compound	system	method	remark	result
amorphous InGaZnO_x (In/Ga/Zn molar ratio 2/1/3)	In atom (with a share of the trapped electrons; neighbours O at 2.08, 2.21, 2.26, 2.28 and 2.37 Å; nearest metal Ga at 2.80 Å; 1.86 Å from the defect) at an O vacancy (charge 0; the missing O was bonded to 1 In, 1 Ga and 2 Zn; nearest metals Ga at 1.7 Å, In at 1.9 Å, Zn at 2.0 Å, Zn at 2.6 Å and Ga at 2.8 Å)	HSE06 on r2SCAN geometries	such values missed their lab check, which had only other elements; a learned potential made the glass; it may ionize in a larger cell	QCC C_Q for In-115 -258 MHz; EFG asymmetry parameter η 0.15
α-alumina	chlorine–hydrogen complex (Cl_{O}–Hᵢ), charge +1, spin 1/2, about C1 symmetry, nucleus: H with 2 Al at 1.83 to 1.93 Å and 6 O at 2.00 to 2.09 Å, part of the defect and with the most spin	HSE	this charge is never the stable one	¹H HFC Axx (principal value of smallest magnitude) 1385 MHz; middle principal ¹H HFC value by magnitude 1385 MHz; largest-magnitude principal value of the ¹H hyperfine tensor 1414 MHz
gas-phase formation of Sc(NH₂NH)Br₂ and HBr from ScBr₃ and N₂H₄ by protonolysis	-	collision-limit rate theory on PBE0-D3(BJ)//ωB97X-D3(BJ)	the same calculation in ωB97M-V missed its lab check on rates; no saddle was found, and the real rate may be far lower; the pair may be trapped as a complex; a second search found a slower path, over a saddle	log10 of the upper-bound bimolecular rate constant in cm³/(molecule·s) at 100 °C (high-pressure limit) -12.8; log10 of the upper-bound bimolecular rate constant in cm³/(molecule·s) at 200 °C (high-pressure limit) -12.1; log10 of the upper-bound bimolecular rate constant in cm³/(molecule·s) at 300 °C (high-pressure limit) -11.6; log10 of the upper-bound bimolecular rate constant in cm³/(molecule·s) at 400 °C (high-pressure limit) -11.2
GaN (P63mc) with Ge on 2.78% of the Ga sites (1.2×10²¹ cm⁻³)	periodic array of neutral dopants, at the undoped r2SCAN lattice, no spin-orbit coupling	r²SCAN	not checked against measurements	number of free electrons per dopant atom 1